DFT results

Formula  Case  Functional  Remark  Additional s electron count in the atom's sphere compared with its defect-free value
amorphous In-Ga-Zn oxide (In:Ga:Zn = 3:1:2)  Ga atom (with a share of the trapped electrons; neighbours O at 1.86, 1.88 and 1.97 Å; nearest metal In at 2.61 Å; 4.73 Å from the defect) at interstitial H (charge -1; as a hydroxyl; nearest metals In at 2.3 Å, In at 2.4 Å, In at 2.4 Å, In at 2.8 Å and In at 2.9 Å)  r²SCAN  a learned potential made the glass; it may ionize in a larger cell; metals trap two of the electrons, and in HSE06 such forms are almost never as stable as charge +1  0.09
amorphous indium gallium zinc oxide with an atomic ratio of In:Ga:Zn = 1:3:6  In atom (with a share of the trapped electrons; neighbours O at 2.12, 2.19, 2.27 and 2.44 Å; nearest metal Zn at 3.04 Å; 2.59 Å from the defect) at interstitial H (charge -1; as a hydroxyl; nearest metals Zn at 2.5 Å, Ga at 2.5 Å, In at 2.6 Å, Zn at 2.6 Å and Zn at 2.9 Å)  r²SCAN  a learned potential made the glass; metals trap two of the electrons, and in HSE06 such forms are almost never as stable as charge +1; includes a lasting rearrangement of the glass  0.17
amorphous indium gallium zinc oxide with an atomic ratio of In:Ga:Zn = 5:1:6  In atom (with a share of the trapped electrons; neighbours O at 2.13, 2.17 and 2.25 Å; nearest metal Zn at 2.64 Å; 1.4 Å from the defect) at an O vacancy (charge 0; the missing O was bonded to 2 In and 2 Zn; nearest metals In at 1.4 Å, Zn at 2.2 Å, Zn at 2.6 Å, Zn at 2.6 Å and In at 2.7 Å)  r²SCAN  a learned potential made the glass  0.19
amorphous InGaZnO4 of low density (4.75 g/cm³)  In atom (with a share of the trapped electrons; neighbours O at 2.10, 2.23, 2.31, 2.43 and 2.45 Å; nearest metal In at 2.81 Å; 2.02 Å from the defect) at an O vacancy (charge 0; the missing O was bonded to 3 In and 1 Ga; nearest metals In at 2.0 Å, Ga at 2.0 Å, In at 2.2 Å, In at 2.5 Å and Zn at 3.5 Å)  r²SCAN  a learned potential made the glass  0.08